r²SCAN run on interstitial carbon at the (310)[001] Σ5 symmetric tilt grain boundary of L1₂ Al3Sc, lowest-energy site, one solute atom per 1.06 nm² finished: shortest C-Al distance from the solute = 2.04 Å, shortest C-Sc distance from the solute = 2.21 Å, Voronoi volume of the C solute = 10.1 Å³